DFT results

[PBEsol] zinc-blende phase of Al₀.₆₇Sc₀.₃₃N in which calcium substitutes for 4.17% of the cations and oxygen for 4.17% of the anions, zero external stress, random alloy modelled by one Al₃₀Sc₁₆Ca₂N₄₆O₂ SQS (remark: not checked against measurements): energy relative to the wurtzite phase = 124.0 meV per formula unit
[PBEsol] vacancy-compensated Si-doped Al₀.₆₇Sc₀.₃₃N in the layered hexagonal phase, kept flat, with 6.25% Si and 2.08% vacancies per cation site, zero external stress, random alloy modelled by one Al₂₈Sc₁₆Si₃N₄₈ SQS (remark: not checked against measurements): energy relative to the wurtzite phase = 71.9 meV per formula unit
[r2SCAN+rVV10] rock salt AlN with In on 16.7% of the cation sites, stress-free, one quasi-random Al40In8N48 cell (remark: this method missed its lab check): energy relative to the wurtzite phase = 422.7 meV per formula unit
[r2SCAN] rock-salt GaN doped with 50 at.% Sc (cation basis), zero external stress, random alloy modelled by one Ga₂₄Sc₂₄N₄₈ SQS (remark: the same calculation in r2SCAN+rVV10 missed its lab check): energy relative to the wurtzite phase = 152.3 meV per formula unit